BrEu2P (R-3m, #166), -1% axial strain in the [11-20] direction | r2SCAN | mean magnitude of the group velocity on the Fermi surface: 0.548 10⁵ m/s | spin polarization near the Fermi level: 96.02 % | highest spin magnetic moment among all atomic sites: 6.517 μB
AgCrTi2 (P4/mmm, #123), in the Zr2CrAg lattice | r2SCAN (remark: doubtful) | mean magnitude of the group velocity on the Fermi surface: 2.525 10⁵ m/s
FeMoV2 (Fm-3m, #225) | r2SCAN (remark: doubtful) | mean magnitude of the group velocity on the Fermi surface: 2.712 10⁵ m/s
MoNiV2 (P4/mmm, #123), 1.5 GPa | HSE12s (remark: doubtful) | mean magnitude of the group velocity on the Fermi surface: 3.292 10⁵ m/s
RuGe2 (P4/mmm), on the lattice of RuSi2 | OFR2 (remark: doubtful) | mean magnitude of the group velocity on the Fermi surface: 3.889 10⁵ m/s
3R-niobium disulfide | r²SCAN+D3(BJ) | mean magnitude of the group velocity on the Fermi surface: 2.197 10⁵ m/s
RuTaW2 (Fm-3m, #225), in the TaW2Ag lattice | WC (remark: doubtful) | mean magnitude of the group velocity on the Fermi surface: 3.543 10⁵ m/s
mercury telluride (P6_3/mmc, #194), 1 GPa | vdW-DF2 (remark: doubtful) | mean magnitude of the group velocity on the Fermi surface: 2.716 10⁵ m/s
platinum ditelluride (P-3m1, #164), (0001) biaxial strain, ε = +1% | HSE12s (remark: doubtful) | mean magnitude of the group velocity on the Fermi surface: 5.290 10⁵ m/s
Au2Nb (P6/mmm, #191), (11-20) biaxial strain, ε = -4.5% | vdW-DF3-opt2 (remark: doubtful) | mean magnitude of the group velocity on the Fermi surface: 5.405 10⁵ m/s
sulfur (Pm-3m, #221), 1.5 GPa | HSE12s (remark: doubtful) | mean magnitude of the group velocity on the Fermi surface: 17.85 10⁵ m/s
BaIrLa2 (R-3m, #166), (0001) biaxial strain, ε = +0.5% | TM (remark: doubtful) | mean magnitude of the group velocity on the Fermi surface: 2.870 10⁵ m/s